DFT results

Q: What does r2SCAN+rVV10 with HSE06 band edges give for the P3̄m1 SrMg₂Bi₂(0001)/C2/c Bi₂Se₃O₁₀(100) heterojunction?
A: The valence band offset of SrMg₂Bi₂ with respect to Bi₂Se₃O₁₀ is 3.84 eV.

Task: estimate the r2SCAN+rVV10 with HSE06 band edges result for I-42d ZnSnP2(101) on I-42d ZnSiAs2(101), fit 2 (remark: not checked against measurements).
Answer: valence band offset of ZnSnP₂ with respect to ZnSiAs₂ -0.23 eV and conduction band offset of ZnSnP₂ with respect to ZnSiAs₂ -0.20 eV

Task: estimate the r2SCAN+rVV10 with HSE06 band edges result for the Cmce LaOS(111)/I4₁22 CdAs₂(100) heterojunction.
Answer: valence band offset of LaOS with respect to CdAs₂ -0.04 eV and conduction band offset of LaOS with respect to CdAs₂ 1.56 eV

Q: What does r2SCAN+rVV10 with HSE06 band edges give for the F4̄3m BeS(111)B/F4̄3m BAs(111)A heterojunction, fit 2 (remark: not checked against measurements)?
A: The valence band offset of BeS with respect to BAs is -2.97 eV and the conduction band offset of BeS with respect to BAs is -0.65 eV.